{"compound": "tetragonal Fe₃Ni₁₂Rh", "space_group": "P4/mmm, no. 123", "method": "r2SCAN", "magnetic moment per atom [Bohr magnetons per atom]": 1.2}
{"compound": "orthorhombic AlCaFO₄Sr₂", "space_group": "Fmmm, no. 69", "method": "r2SCAN", "lattice contribution to the thermal conductivity along a at 300 K (Boltzmann transport, r2SCAN functional) [W m⁻¹ K⁻¹]": 2.31, "lattice contribution to the thermal conductivity along b at 300 K (Boltzmann transport, r2SCAN meta-GGA) [W m⁻¹ K⁻¹]": 2.42, "c-axis κ_lat at 300 K from first-principles Boltzmann transport (r²SCAN) [W m⁻¹ K⁻¹]": 2.38, "Λ_50 at 300 K (phonon BTE, r2SCAN) [nm]": 8.6, "isotropic average of the lattice thermal conductivity tensor at 300 K without isotopic disorder (phonon Boltzmann equation, r2SCAN meta-GGA) [W m⁻¹ K⁻¹]": 2.37, "proportion of heat-carrying phonon scattering due to four-phonon interactions in an r2SCAN BTE calculation at 300 K [%]": 17.1}
{"compound": "trigonal MgN₂Zn₂", "space_group": "P3̄m1, no. 164", "method": "r2SCAN", "theoretical E_g^dir [eV]": 0.67}
{"compound": "layered LiNbO₂", "method": "the Bethe-Salpeter equation (on r2SCAN's bands)", "BSE binding energy of the lowest singlet exciton [eV]": 0.179, "energy of the lowest singlet exciton relative to the lowest triplet [meV]": 55.8, "polarization-maximized oscillator strength of the lowest bright excitonic transition [per nm³]": 2.9, "total oscillator strength of the first bright excitonic transition [per nm³]": 1.96, "E(first non-dark singlet) − E(S_1) [meV]": 0.000, "energy separation from S_1 to the first bright excitonic state [meV]": 0.000}
{"compound": "monoclinic Al₆MgO₁₀", "space_group": "Cm, no. 8", "method": "r2SCAN", "bulk modulus B_0 [GPa]": 207}
{"compound": "rhombohedral B₂Ba₂MgO₆", "space_group": "R3̄m, no. 166", "method": "a photodiode's simulation (drift-diffusion, with HSE06's gap and AMSET on r2SCAN's bands)", "remark": "for evenly absorbed light, since the calculation absorbs none", "photodiode 3 dB bandwidth [GHz]": 1.93, "saturation photocurrent per unit area [A/cm²]": 939.1}
{"compound": "orthorhombic RuSi₂", "space_group": "Cmce, no. 64", "method": "HSE06", "lattice contribution to the thermal conductivity at 300 K, maximum over all directions (Boltzmann transport, HSE06) [W m⁻¹ K⁻¹]": 23.77}
{"compound": "MgGa2SnN4", "space_group": "Pmn21", "system": "carriers: electrons", "method": "PBEsol, with the gap widened to HSE06's", "electronic dielectric constant with a scissor shift to the HSE06 band gap": 5.3, "static dielectric constant ε_0 with a scissor correction to the HSE06 gap": 9.9}
{"compound": "tetragonal Hf₂Sb₃Sn", "space_group": "P4̄m2, no. 115", "method": "r2SCAN+rVV10", "ρ_calc [g/cc]": 9.89, "formation energy ΔE_cp relative to the most competing phases [meV/atom]": 24, "cohesive energy per atom [eV/atom]": 4.65, "N(E_F) [per eV per atom]": 0.30}
{"compound": "monoclinic S₆Sc₃Y", "space_group": "P2₁/m, no. 11", "method": "r2SCAN+rVV10", "ΔE_f [eV/atom]": -2.3}
{"compound": "Cs2AgCd", "space_group": "Cmcm", "method": "r2SCAN", "ρ_calc [g/cc]": 3.70, "formation energy ΔE_cp relative to the most competing phases [meV/atom]": 75, "cohesive energy per atom [eV/atom]": 1.29, "N(E_F) [per eV per atom]": 0.65}
{"compound": "rhombohedral C₄NbTi₃", "space_group": "R3̄m, no. 166", "method": "r2SCAN", "volume [Å^3/atom]": 10}
{"compound": "chalcopyrite As₂MgSi", "method": "HSE06", "κ_L along the highest-κ_L direction (HSE06, 300 K) [W m⁻¹ K⁻¹]": 19.98}
{"compound": "rhombohedral Co₂Fe₇Lu₃", "space_group": "R3̄m, no. 166", "method": "r2SCAN", "ΔE_f [eV/atom]": -0.1}
{"compound": "orthorhombic CaO₅Si₂", "space_group": "Pbam, no. 55", "method": "HSE06", "lattice contribution to the thermal conductivity at 300 K, maximum over all directions (Boltzmann transport, HSE06) [W m⁻¹ K⁻¹]": 19.08}
{"compound": "tetragonal Al₅FeMn₄", "space_group": "P4/mmm, no. 123", "method": "r2SCAN+DMFT at 600 K with a fixed double counting, paramagnetic, with an assumed rate for phonons", "DMFT-calculated specific electrical resistance at 600 K [micro-ohm cm]": 139, "DMFT Seebeck coefficient at 600 K [μV/K]": 0.5}
{"compound": "Ag2In2TeSe3", "space_group": "C2", "method": "Boltzmann equation in r2SCAN", "coherence fraction κ_C/(κ_P + κ_C) at 300 K from r2SCAN BTE calculations [%]": 10.44, "r2SCAN anisotropy ratio (max/min) of the lattice thermal conductivity κ_L at 300 K": 1.16, "κ_lat along the lowest-conductivity axis (T = 300 K, r²SCAN) [W m⁻¹ K⁻¹]": 0.88, "mean relative phonon linewidth at 300 K (r2SCAN) [%]": 6.2, "directionally averaged lattice thermal conductivity κ_L at 300 K from the r2SCAN phonon BTE [W m⁻¹ K⁻¹]": 0.96}
{"compound": "orthorhombic AgInMg₂Se₄(010) surface", "space_group": "Pmn2₁, no. 31", "method": "r2SCAN", "surface energy [J/m2]": 0.4}
{"compound": "monoclinic HfO₂", "method": "r2SCAN", "largest eigenvalue of κ_lat (r2SCAN, phonon BTE, T = 300 K) [W m⁻¹ K⁻¹]": 13.83, "r2SCAN isotope effect P = (κ_pure − κ_nat)/κ_nat on the lattice thermal conductivity at 300 K [%]": 0.37}
{"compound": "rhombohedral F₆TiZn(21̄1̄6) surface", "space_group": "R3̄, no. 148", "method": "r2SCAN+U+rVV10", "surface energy [J/m2]": 0.6}
{"compound": "LaAgOTe", "space_group": "P4/nmm", "method": "HSE06", "theoretical E_g^dir [eV]": 2.40}
{"compound": "trigonal Ca₂O₃V", "space_group": "P3̄m1, no. 164", "method": "HSE06, on the structure from r2SCAN+U", "electronic contribution to the dielectric constant": 4.03}
{"compound": "eta-Hf3N2", "space_group": "R-3m", "method": "r2SCAN", "volume [Å^3/atom]": 14}
{"compound": "IrB3", "space_group": "P63/mmc", "method": "r2SCAN", "magnetic moment per atom [Bohr magnetons per atom]": 0.0}